- α-cristobalite SiO2(101) with 4.9 single silanols per nm², band of the O-H stretch of weakly hydrogen-bonded OH bonded to Si (the lower in wavenumber of 2 such; one mode per cell) at the reacting site after the step Sn-O-H* + HfCl4 → Sn-O-HfCl3* + HCl (earlier: SnCl4 binds at O-H and loses Cl as HCl, then H2O replaces the grafted group's Cl with OH, releasing HCl (three times)), 1.6 nm² cell: rev-vdW-DF2 (remark: not checked against measurements; the product may have lower forms) infrared intensity (per cell, field normal to the surface) 230 km/mol
- CHOH adsorbed on Ru(10-15) precovered with 1.2 dmbd per nm², 1.69 nm² cell, dmbd: 2,3-dimethylbutadiene: RPBE//rev-vdW-DF2 (remark: the same calculation in rev-vdW-DF2 missed its lab check on clean surfaces) formation energy (against CH4(g), H2O(g) and H2(g)) 1.44 eV
- HfO$_{2}$ (amorphous, 6.7 surface OH per nm²), Ti atom (in C9H21O3Ti; bonded to 3 O, and to 2 O of the surface) of the adsorbed product of the step O-H* + Ti(OiPr)4 → O-Ti(OiPr)3* + iPrOH, coverage 0.84 per nm²: r2SCAN+rVV10 (remark: one small patch, and a learned potential made the glass; the product may have lower forms) shortest bond length Ti-O 1.82 Å, longest bond length Ti-O 2.06 Å, shortest bond length Ti-O (to the surface) 1.75 Å, longest bond length Ti-O (to the surface) 2.10 Å, height above the adsorbate-free surface's top heavy atom 0.1 Å
- reaction Ni(dmap)2(g) + 9/2 AlH3(N(CH3)3)(g) → NiAl3(s) + 3/2 AlH2(dmap)(g) + 1/2 Hdmap(g) + 9/2 N(CH3)3(g) + 5 H2(g), Hdmap: 1-dimethylamino-2-propanol, dmap: 1-dimethylamino-2-propoxide: optB88-vdW//rev-vdW-DF2 (remark: this method missed its lab check, putting depositions too far uphill) electronic reaction energy -2.84 eV, reaction free energy with each gas at 1 bar (200 °C) -6.78 eV, reaction free energy with each gas at 1 bar (300 °C) -7.54 eV, reaction free energy with each gas at 1 bar (400 °C) -8.31 eV
- NbCl5 adsorbed on Si(111), with one H on each top Si atom, coverage 0.87 per nm², intact: rev-vdW-DF2//r2SCAN+rVV10 (remark: not checked against measurements) adsorption energy (negative if bound) -0.40 eV
- the reaction Ir(acac)3* → Ir(acac)2* + acac* on Ir(211) precovered with 5.5 NH per nm², 1.82 nm² cell, acac: acetylacetonate: rev-vdW-DF2 (remark: this method missed its lab check on clean surfaces' barriers; the layer rearranges into a higher form than its reference, and a lower one may exist; the search may have missed a lower arrangement of the layer; DFT didn't follow the whole path; the clean surface's value is doubtful; it binds differently on the clean surface) energy of the transition state less that on the clean surface, both relative to the gas 2.68 eV
- cyclo[C(CHCH)CHCHCHCH]* -> cyclo[C(CHC)CHCHCHCH]* + H* on Al-terminated Ni$_{2}$Al$_{3}$(10-11): RPBE//rev-vdW-DF2 activation barrier from the adsorbed reactant 0.98 eV
- adsorbate-free InP(110), etch step CHF3(g) → CHF2 (on 1 P) + F (on 1 In) (CHF3 breaking its C-F bond), 1.47 nm² cell: HSE06-D3(BJ)//r2SCAN+rVV10 (remark: not checked against measurements) adsorption energy before reaction (negative if bound) -0.32 eV, reaction energy (from the separated reactants to the product) -0.70 eV
- reaction Ni(CH3CH(CH2)CH3)Cl* → NiCl* + CH3CH(CH2)CH3* on Al-terminated NiAl(100): rev-vdW-DF2 (remark: this method puts whole depositions too far uphill) reaction energy (each species adsorbed separately) -0.21 eV
- Sc_S point defect in suspended monolayer 2H-WS$_{2}$: HSE06 hybrid DFT (remark: such values missed their lab check) transition level above valence band (+1/0) 0.53 eV, transition level below conduction band (+1/0) 1.83 eV, transition level relative to the vacuum level (+1/0) -5.58 eV, transition level above valence band (0/-1) 1.75 eV, transition level below conduction band (0/-1) 0.61 eV, transition level relative to the vacuum level (0/-1) -4.36 eV
- amorphous In-Ga oxide (In:Ga = 3:1), Ga atom (bonded to 4 O; 3.65 Å from the defect) at an O vacancy holding one H (charge -1; as H on metal; the missing O was bonded to 2 In and 2 Ga; nearest metals Ga at 1.8 Å, In at 2.3 Å, In at 2.6 Å, Ga at 3.4 Å and Ga at 3.5 Å): r2SCAN meta-GGA (remark: such values missed their lab check; a learned potential made the glass; the structure isn't a minimum in HSE06; it may ionize in a larger cell; metals trap two of the electrons, and in HSE06 such forms are almost never as stable as charge +1; includes a lasting rearrangement of the glass) quadrupole coupling C_Q of ⁷¹Ga 21.8 MHz, field-gradient asymmetry η 0.48
- gas-phase oxidative addition Pt(CH3)2(cod) + CH3CH2I → Pt(C2H5)(CH3)2(cod)I, cod: 1,5-cyclooctadiene: transition-state theory with Eckart tunneling on PW6B95-D3(BJ)//ωB97X-D3(BJ) (remark: the same calculation in ωB97M-V missed its lab check on rates; may be far slower at low pressure; backside and radical paths weren't searched) log10 of the rate constant in cm³ molecule⁻¹ s⁻¹ (100 °C, high-pressure limit) -35.4, log10 of the rate constant in cm³ molecule⁻¹ s⁻¹ (200 °C, high-pressure limit) -31.1, log10 of the rate constant in cm³ molecule⁻¹ s⁻¹ (300 °C, high-pressure limit) -28.3, log10 of the rate constant in cm³ molecule⁻¹ s⁻¹ (400 °C, high-pressure limit) -26.3